First-principles data

We ran ωB97M-V//ωB97X-D3(BJ) on gaseous LaH(OEt)2 (name: diethoxohydridolanthanum) and found that its change in the cation's energy on relaxing from the neutral's geometry (the cation is rearranged) is -1.66 eV and its change in the anion's energy on relaxing from the neutral's geometry is -0.03 eV.
We ran ωB97M-V//ωB97X-D3(BJ) on gaseous GeCl3(hfac) (name: trichloro(hexafluoroacetylacetonato)germane) and found that its change in the cation's energy on relaxing from the neutral's geometry is -0.76 eV and its change in the anion's energy on relaxing from the neutral's geometry is -1.28 eV.
We ran ωB97M-V//ωB97X-D3(BJ) on gaseous MgCp(iPr) (name: (cyclopentadienyl)(isopropyl)magnesium) and found that its change in the cation's energy on relaxing from the neutral's geometry is -0.73 eV.
When gaseous RhCp(NCMe) (name: (acetonitrile)(cyclopentadienyl)rhodium) is calculated with ωB97M-V//ωB97X-D3(BJ), the change in the cation's energy on relaxing from the neutral's geometry (the cation is rearranged) is -1.65 eV and the change in the anion's energy on relaxing from the neutral's geometry is -0.36 eV.
When gaseous Mn(SiH3)(CO)5 (name: pentacarbonyl(silyl)manganese) is calculated with ωB97M-V//ωB97X-D3(BJ), the change in the cation's energy on relaxing from the neutral's geometry is -0.45 eV.
When gaseous Cr(CO)4(PH3) (name: tetracarbonyl(phosphine)chromium) is calculated with ωB97M-V//ωB97X-D3(BJ) (remark: a ground state's spin is unsure), the change in the cation's energy on relaxing from the neutral's geometry is -0.57 eV.